{"compound": "Ir grown on Ir(111) by thermal ALD with alternating CpIr(CO)2 and O2 pulses", "system": "doses: 10 Pa for 2 s then 100 Pa for 10 s, with 5 s purges", "method": "a mean-field microkinetic model on rev-vdW-DF2 (worse than guessing on published processes)", "remark": "this model missed its lab check; the precursor already loosens a ligand as it lands; the model has no sink for the precursor's carbon, so any that stays limits growth; no growth of Ir, with solid C favoured; that may be false, as this functional puts deposition too far uphill", "net GPC (Ir, 100 °C) [atoms/nm²]": 0.00, "net GPC (Ir, 200 °C) [atoms/nm²]": 0.00}